Formula & Symmetry & Method & Calculated band gap [eV] \\
\hline
CaZrB2O6 & #148 & DD-r2SCANH with spin-orbit coupling & 8.0 \\